First-principles data

Ni4Pr3Sr [P2_1/m] (compare: mixture) was studied in DFT (LDA) (remark: 4f levels left out), where its DFT-LDA bandgap Eg equals 0.00 eV.